Simulation summary

| Crystal | Symmetry | System | Method | Remark | Result |
|---|---|---|---|---|---|
| Ge-H bond cleavage in Ge(SiH3)F2-H (a cluster model of SiGe) by F⁻ in aqueous solution | - | 3 further explicit waters, etchant at 1 mol/L, an alternative to the lowest path found, associative path | ωB97M-V/C-PCM//B3LYP-D4 | this method missed its lab check; rough, as a constrained structure stands in for a saddle; ωB97M-V's barriers for Ge and SiGe are far above those from measured etch rates | Gibbs energy of activation at 25 °C taken as the largest increase from the reactants or any preceding minimum 140.1 kJ/mol |
| IrZr | Cmcm | - | r2SCAN+SOC | not checked against measurements | spin-summed Fermi surface area 16.8 Å⁻²; average Fermi velocity 5.94 ×10⁵ m/s; density of states at the Fermi level 0.352 states/(eV atom) |
| O_i in a-Ga-Zn-O (Ga:Zn = 2:1) | - | at a site where it rests at charge 0 as a peroxide ion, with O bonded to Ga at 1.90 Å, Zn at 2.15 Å, Zn at 2.31 Å, and O bonded to Zn at 2.01 Å, Zn at 2.04 Å, Fermi level at the conduction band minimum, against ½O2 | HSE | a learned potential made the glass; not checked against measurements, and a related check on crystals missed; one site in one model | defect formation energy, q = 0 1.02 eV; defect formation energy, q = -2 -2.15 eV |
| α-cristobalite SiO2(101) surface with 4.9 single silanol groups per nm² | - | C atom (in a molecule with no bond to the surface; bonded to 3 H and C; one of 2 alike) of intact adsorbed 3-hexyne, coverage 0.61 per nm² | r2SCAN+rVV10 | - | C-H bond distance 1.09 Å; bond distance R(C–C) 1.53 Å; vertical position with respect to the top non-H surface atom prior to adsorption 1.8 Å |
| AlN(0001) with a mixed 3:1 NH2:NH3 termination, one group on every top Al atom | - | reaction N-H* + SiMe2(NMe2)2 → N-SiMe2(NMe2)* + HNMe2 (SiMe2(NMe2)2 = bis(dimethylamino)dimethylsilane), 1.00 nm² cell, gas at 10 Pa | transition-state theory on HSE06-D3(BJ)//r2SCAN+rVV10 | r2SCAN+rVV10 missed its lab check on sticking probabilities; the polar slab has an unscreened field | Arrhenius Ea of the reaction from the adsorbed state at 250 °C 2.61 eV; log10 k_fwd (k_fwd in s⁻¹, adsorbed reactant) at 250 °C -16.3; base-10 logarithm of the reactive sticking coefficient, 250 °C -29.2 |
| amorphous phase of In-Ga-Zn-O with 1:4:1 cation stoichiometry | - | O atom (bonded to 1 In and 2 Ga at 1.83 to 2.27 Å), defect-free, quenched sample 1 | r²SCAN | such values missed their lab check; a learned potential made the glass | nuclear quadrupole coupling constant C_Q of ¹⁷O 5.12 MHz; ηQ 0.70 |
| GaAs (F-43m) with Si on 3.7% of the As sites (8.1×10²⁰ cm⁻³) | - | periodic array of neutral dopants, at the undoped r2SCAN lattice, no spin-orbit coupling | HSE06 on r2SCAN geometries | this method missed its lab check | shift of the absorption edge to higher energy 0.418 eV; m*h,opt 0.402 m_e; Drude plasma frequency 1.67 eV |
| Ge in place of one Cu atom 4.1 Å below the Cu(111) surface | - | - | rev-vdW-DF2 | this method missed its lab check on pure metals | substitution energy E_sub (Ge on the Cu site, elemental solid reference states) 0.03 eV |
| GaInO4Zn | R3m | Y_Ga center | r2SCAN with HSE06 band edges | - | single stable charge state of the dopant 0.00 e |
| amorphous phase of In-Ga-Zn-O with 4:1:1 cation stoichiometry | - | 10 O atoms (those within 4 Å of the defect) at interstitial H (charge -1; as H on metal; nearest metals Zn at 1.7 Å, In at 2.1 Å, Ga at 2.2 Å, In at 3.2 Å and In at 3.7 Å) | r²SCAN | not checked against measurements; a learned potential made the glass; usually not the lowest form at this charge; includes a lasting rearrangement of the glass; without the cell's charged background, about 0.2 eV higher per unit of positive charge | mean O 1s binding energy shift in the initial-state approximation, relative to the same atoms without the defect 0.11 eV |
| SiCl2* → SiCl* + Cl* on C49 TiSi2(021) (Si-terminated, a < c < b setting) | - | - | RPBE//rev-vdW-DF2 | not checked against measurements | ΔE_rxn (species adsorbed separately) -0.56 eV |
| antipolar orthorhombic Pbca HfO2 with a magnesium cation fraction of 3.12% and a compensating oxygen-vacancy concentration of 1.56% of O sites | - | clamped to the polar phase's (001) plane at -1% biaxial strain, in its own lowest orientation, one quasi-random Hf31MgO63 cell | r²SCAN | not checked against measurements | smallest pseudocubic lattice constant 4.977 Å; intermediate pseudocubic lattice parameter 5.095 Å; long-axis lattice parameter of the pseudocubic cell 5.187 Å |
| an As dangling bond (backed by one Al, one Ga and one In) near the interface of Al2O3 on As-terminated In0.5Ga0.5As(001) | - | 1.1 Å into the In0.5Ga0.5As from interface 1, the upper As-terminated (001) face of In0.5Ga0.5As against Al2O3, total charge 0, reaction: As-H → bare As + H on a nearby anion | HSE | one path at one site in one model; not checked against measurements | forward reaction barrier 0.84 eV; reverse reaction barrier 0.06 eV; reaction energy 0.78 eV |
| reaction of adsorbed Al(C2H5) with adsorbed H to give adsorbed Al and adsorbed C2H6 on the Al/Co-terminated (110) surface of CoAl | - | - | r2SCAN+rVV10//rev-vdW-DF2 | the same calculation in rev-vdW-DF2 missed its lab check; the slab's lower magnetic state isn't used | transition-state energy relative to the separately adsorbed reactants 1.95 eV |
| ZrRuP | Pnma | r2SCAN structure, axes b < a < c | r2SCAN+SOC | - | Sharvin conductance per unit area through the (111) plane 0.419 ×10¹⁵ S/m² |
| the gas-phase reaction Li(NEt2) → Li + NEt2 | - | - | a collision-limit estimate on ωB97M-V//PBE0-D3(BJ) | not checked against measurements | log10 of the upper limit to the high-pressure-limit rate constant (s⁻¹) at 200 °C -11.2; log10 of the upper limit to the high-pressure-limit rate constant (s⁻¹) at 300 °C -6.4; log10 of the upper limit to the high-pressure-limit rate constant (s⁻¹) at 400 °C -3.0 |
| third transition state in the aqueous oxidation of the Si-Ge bond of SiH(OH)2-GeH3 (a cluster model of SiGe) by H2O2 | - | 3 further explicit waters, etchant at 1 mol/L, multistep oxidation; at this point: Ge-O forms, Si-Ge breaks, O-O breaks and H transfer | ωB97M-V/SMD//B3LYP-D4 | - | WBI(Si–Ge_leaving) 0.63; intrinsic atomic orbital partial charge on the central silicon atom 1.39 e; q_IAO(leaving Ge) 0.12 e |
| chlorinated monoclinic HfO2(-111) surface at a Cl coverage of 9.2 nm⁻² | - | ligand transfer Cl* + BBr3 → Br* + BClBr2, which hands Br to a top Hf atom (originally bonded to 4 O and 3 Cl), 1.31 nm² cell | r2SCAN+rVV10 | a far lower form of the product probably exists; includes the strain of a crowded layer | Br-Hf distance of the newly formed bond in the product 2.69 Å |
| m-HfO2(010) with TiN(001) top and bottom electrodes and 7.5 additional O atoms per nm² | - | Al on Hf's site (3.4 Å into the monoclinic HfO2(010) from the electrode's outer plane; nearest its centre are Al at 0.0 Å, O at 1.8 Å and O at 1.8 Å) in a stack | PBEsol on r2SCAN geometries | atoms' shifts narrowly missed their lab check; one small model of the interface | change in initial-state Ti 2p binding energy caused by the defect at one atom 3.0 Å from its centre 0.02 eV; change in Hf 4f binding energy on introducing the defect (initial-state model, single atom, lower in value of 2 kinds of site 3.1 Å from the defect centre) -0.06 eV; defect-induced ΔEB(Hf 4f) (initial state, one atom 3.1 Å from the defect center, higher of 2 distinct values there) 0.10 eV; change in initial-state O 1s binding energy caused by the defect at one atom 3.2 Å from its centre -0.32 eV; change in O 1s binding energy on introducing the defect (initial-state model, single atom, lower in value of 2 kinds of site 3.4 Å from the defect centre) -0.43 eV; defect-induced ΔEB(O 1s) (initial state, one atom 3.4 Å from the defect center, higher of 2 distinct values there) -0.01 eV |
| Al3Lu | Pm-3m | N_i center | GGA-PBEsol | not checked against measurements | relative formation energy of N (most stable site = 0) under extreme Al-rich conditions, at which a native defect forms at no energy cost 0.12 eV; relative formation energy of N (most stable site = 0) under extreme Lu-rich conditions, at which a native defect forms at no energy cost 0.00 eV; E_f − E_f,min for N sites at mid-range chemical potentials 0.00 eV |
| HfO4Zr | Pc | V_O-Al_Hf associate, polar orthorhombic phase, Hf and Zr in alternate (001) planes, charge 0, spin 1/2, on the O site with 2 Hf and 2 Zr at a mean 2.19 Å, about C1 symmetry, nucleus: Zr with 6 O at 2.04 to 2.28 Å, 3.45 Å from the atom with the most spin | DD-PBE0 on HSE06 geometries | hardly checked against measurements for such a metal; much of the isotropic part may be the PAW potential's error; the isotropic part is numerically unsure by about 3 MHz; the orbital term is left out, and may be large; the isotropic part lacks core polarization | ⁹¹Zr Fermi contact term A_iso -4.56 MHz |
| surface reaction CHNH2_ads → CHNH_ads + H_ads on single-crystal Ru(10-11) | - | - | optB88-vdW//rev-vdW-DF2 | the same calculation in rev-vdW-DF2 missed its lab check | activation barrier relative to the adsorbed reactant 0.72 eV |
| corundum (Al2O3) | - | V_Al-Ge_Al associate, charge -1, spin 1/2, about C1 symmetry, nucleus: Ge with 6 O at 1.84 to 1.95 Å, part of the defect, 5.46 Å from the atom with the most spin | r2SCAN on HSE06 geometries | - | ⁷³Ge NQCC (eQV_zz/h) -7.46 MHz; spin-up minus spin-down electron count in the atom's Voronoi cell 0.000 electrons |
| amorphous phase of In-Ga-Zn-O with 2:1:1 cation stoichiometry | - | O atom (neighbours Ga at 2.01 Å (which has 5 O), In at 2.03 Å (4 O), In at 2.27 Å (5 O), In at 2.27 Å (5 O); 2.59 Å from the defect) at an O vacancy (charge 0; the missing O was bonded to 4 In; nearest metals In at 1.7 Å, In at 1.9 Å, In at 2.4 Å, In at 2.7 Å and In at 3.6 Å) | HSE06 ΔSCF on r2SCAN geometries | not checked against measurements; a learned potential made the glass | core-electron binding energy shift ΔCEBE of O 1s from the O mean in the defect-free film 0.49 eV |